DFT results

compound, space group, case, method, remark, result
clean cobalt (0001) surface, -, "MoO2Cl2 adsorbed on a full inhibitor layer of acetylacetone (enol) (bound by Hacac → C5H7O2* + ½ H2; 2.7 per nm²), less one molecule per cell,, 1.47 nm² cell, gas at 10 Pa", transition-state theory on rev-vdW-DF2//r2SCAN+rVV10, not checked against measurements; with estimated vibrations, "log10 of the equilibrium fractional coverage by the intact molecule, ignoring reactions (400 °C) 0.0"
"methylated amorphous SiO2 (a model of SiOCH), with 2.8 Si-CH3 and 1.4 OH per nm²", -, "reaction phenol → OPh* + H* (by O-H scission, opening one of the surface's Si-O bonds), 1.45 nm² cell, gas at 10 Pa", transition-state theory on r2SCAN+rVV10, "this method missed its lab check on sticking probabilities; one patch of a glass that a learned potential made; the product can fall back, so it assumes a further step that takes 1 s; the slab may have a lower form", "log10 of the net rate per site in s⁻¹, ignoring competing reactions (150 °C) -4.7; log10 of the net rate per site in s⁻¹, ignoring competing reactions (250 °C) -6.0; log10 of the net rate per site in s⁻¹, ignoring competing reactions (350 °C) -7.2; log10 of the net rate per site in s⁻¹, ignoring competing reactions (450 °C) -8.0"
a-Ga2O3, -, "Ga atom (bonded to 5 O; 3.57 Å from the defect) at interstitial H (charge -1; as H on metal; nearest metals Ga at 1.5 Å, Ga at 2.3 Å, Ga at 3.0 Å, Ga at 3.4 Å and Ga at 3.5 Å)", LAK on r2SCAN geometries, such values missed their lab check; a learned potential made the glass; usually not the lowest form at this charge; includes a lasting rearrangement of the glass, quadrupole coupling C_Q of ⁷¹Ga -11.1 MHz
the gas-phase dissociative ionization e⁻ + B(CH2SiMe3)Cl2 → B(CH2SiMe3)Cl + Cl⁺ + 2 e⁻, -, -, ωB97M-V//ωB97X-D3(BJ), not checked against measurements, thermochemical threshold energy at 0 K 18.30 eV
aqueous cleavage of the Si-Si bond of SiH2-SiH2 in the ring SiH2(SiH2)3 (a cluster model of amorphous silicon) by water, -, "3 further explicit waters, in pure water, direct path with no adduct", ωB97M-V/C-PCM//B3LYP-D4, this method missed its lab check, "Gibbs energy of the reactant complex relative to the separated reactants (25 °C) 22.5 kJ/mol; Gibbs energy of the first transition state relative to the separated reactants (Si-O forms, Si-Si breaks and H transfer, 25 °C) 99.8 kJ/mol; Gibbs energy of the intermediate relative to the separated reactants (with the bond broken and a new group on the center, 25 °C) 68.6 kJ/mol; Gibbs energy of the second transition state relative to the separated reactants (2 H transfers, 25 °C) 71.2 kJ/mol; Gibbs energy of the product complex relative to the separated reactants (25 °C) -90.6 kJ/mol"
"fluorine incorporated in place of oxygen in an amorphous oxide of In, Ga and Zn in the atomic ratio 3:1:1", -, "at an O site originally bonded to Ga at 1.87 Å, In at 2.18 Å, In at 2.25 Å, In at 2.30 Å, Fermi level at the conduction band minimum, against ½F2 and ½O2", HSE06 hybrid DFT, a learned potential made the glass; not checked against measurements; one site in one model, formation energy (charge +1) -0.70 eV
the gas-phase reaction WOF → WF + O, -, -, a collision-limit estimate on ωB97M-V//PBE0-D3(BJ) with Lindemann falloff, not checked against measurements, "log10 of an upper bound on the rate constant in s⁻¹ (300 °C, in 100 Pa of N2) -56.2"
zinc-blende GeSi, F-43m, "point defect Ge_i, an ordered alloy, charge 0, atom: Si with 4 Ge at 2.38 to 2.57 Å and 3 Si at 2.89 to 2.93 Å, part of the defect", PBEsol ΔSCF on r2SCAN geometries, "such values missed their lab check; metastable, as the same atoms form a lower defect; one k-point can split like atoms by about 0.3 eV; the frozen core may make Si's shifts 10 to 20% too large", core-level Si 2p binding-energy shift (relative to the perfect crystal) -0.15 eV
cubic boron nitride, F-43m, "V_B-V_N pair, charge +2, spin 1, about C3v symmetry, nucleus: B with 4 N at 1.52 to 1.58 Å, 1.52 Å from the atom with the most spin, mean of 6 alike", r2SCAN on HSE06 geometries, "the sign means little, as η is near 1", quadrupole coupling eQVzz/h of ¹¹B -0.58 MHz
CsCl-type NiAl Σ3 (112)[1-10] symmetric tilt boundary with Cl replacing Ni, -, 2.49 solute atoms per nm², r2SCAN + Landauer transport, this method missed its lab check on pure metals' clean boundaries; the solute changed the boundary's structure, specific resistance added to the clean boundary's 0.505 fΩ m²; specific resistance 0.795 fΩ m²; mean electron reflection probability 45.4 %; Landauer conductance per area 0.5714 ×10¹⁵ S/m²
homogeneous gas reaction in which AlF3 and SiH2I2 swap ligands to yield AlF2I and SiH2FI, -, -, ωB97M-V//ωB97X-D3(BJ), not checked against measurements, "activation enthalpy at 298 K (from separated reactants, singlet path) -9.3 kJ/mol"
pristine TiN(100), -, "reaction Ru(tmm)(CO)3 → Ru(tmm)(CO)2* + CO* (Ru(tmm)(CO)3 = tricarbonyl(trimethylenemethane)ruthenium) at a full inhibitor layer of 1-hexyne (bound by BuCCH → C6H9* + ½ H2; 5.6 per nm²), less one molecule per cell,, 1.78 nm² cell", optB88-vdW//r2SCAN+rVV10, not checked against measurements, reaction energy (from the separated reactants to the adsorbed products) -0.18 eV